Simulation summary

A vacancy of C next to a vacancy of C in 4H-SiC (P63mc) (4H polytype, charge +2, on the C site with 4 Si at 1.89 Å and the C site with 4 Si at 1.88 to 1.90 Å, atom: Si with 2 C at 1.94 Å and 1 Si at 2.40 Å, 1.4 Å from the defect) was studied in r2SCAN (remark: the vacancy's electrons may be shared out unevenly), where its ground-state q_Bader(Si) equals 1.08 e and its Bader charge difference Δq of Si (defective minus pristine crystal) equals -1.65 e.